DFT results

[r²SCAN+rVV10] Cs2Ag2ZrSe4 (C222): energy above the ground-state hull = 0.0 meV/atom, E_coh per atom = 3.91 eV/atom, D_calc = 5.26 g/cc
[DFT (r2SCAN)] MgSn3 (I4/mmm, #139): magnesium electric field gradient (V_zz) = 0.07 ×10²¹ V/m², asymmetry parameter of the electric field gradient at Mg = 0.00, magnitude of the Mg quadrupole coupling constant = 0.332 MHz, highest-frequency Mg NQR line = 0.100 MHz
[DFT (r2SCAN)] L21 AlCu2Sc (remark: metallic, and in good metals electrons carry most of the heat): electronic thermal conductivity κ_e at 300 K estimated using the Wiedemann-Franz law = 54 W/(m K), B/G ratio = 2.08, longitudinal sound velocity = 5.87 km/s, transverse elastic wave velocity v_t = 3.17 km/s, average sound velocity = 3.54 km/s, Debye temp. = 432 K, amorphous limit of the lattice thermal conductivity = 1.1 W/(m K)
[hybrid DFT (HSE06)] C12H8AgN3O5 (P-1): calculated lowest direct bandgap = 1.58 eV, calculated E_g (with SOC) = 1.58 eV
[DFT (r2SCAN)] GdVO4 (I41/a): B/G ratio = 2.47, longitudinal sound velocity = 6.14 km/s, transverse elastic wave velocity v_t = 3.14 km/s, average sound velocity = 3.52 km/s, Debye temp. = 456 K, amorphous limit of the lattice thermal conductivity = 1.3 W/(m K)
[DFT (r2SCAN)] Co2Ni2Pt (C2/m): L* value = 85, CIE 1976 a* coordinate = -1, b* value = 1, C*_ab = 1
[r²SCAN+rVV10] BaCa3S4 (P63/mmc, #194): G-modulus = 37.1 GPa, E-modulus = 91.8 GPa, Poisson coefficient = 0.23, D_calc = 3.22 g/cc, bulk modulus B = 57.6 GPa, universal anisotropy factor A_U = 0.11
[DFT (r2SCAN)] Ir6RhV (P4/mmm, #123): avg. Bader charge (V) = 1.40 e, avg. Bader charge (Rh) = 0.15 e, avg. Bader charge (Ir) = -0.26 e